With PBEsol, we obtain for Te replacing Se (next to 3 Cr and 1 Cu) in SnCuCr<sub>4</sub>Se<sub>8</sub> (I-4m2) (site fraction 1/16) a cell length a of 7.484 angstrom, a lattice parameter c of 10.59 angstrom, an average distance from the impurity site to the 4 nearest atoms of 2.629 angstrom and a relative variation of the volume per atom of 1.351 %.
Calculations on Ta substituting for Zn in InGaZnO4 (R3m) (1 in 4) with r2SCAN yield a cell length a of 3.353 angstrom, a lattice parameter c of 26.77 angstrom, an average distance from the impurity site to the 4 nearest atoms of 1.897 angstrom and a relative variation of the volume per atom of 6.630 %.
With r2SCAN, we obtain for As replacing Bi in BaPd<sub>4</sub>BiP<sub>2</sub> (P4/mmm) (site fraction 1/4) a cell length a of 4.171 angstrom, a lattice parameter c of 9.657 angstrom, an average distance from the impurity site to the 8 nearest atoms of 2.624 angstrom and a relative variation of the volume per atom of -1.958 %.
With r2SCAN, we obtain for Pb replacing Ag (site 1 of 2) in CoAg (P3m1) (site fraction 1/18) a cell length a of 2.783 angstrom, a lattice parameter c of 8.792 angstrom, an average distance from the impurity site to the 12 nearest atoms of 2.994 angstrom and a relative variation of the volume per atom of 4.200 %.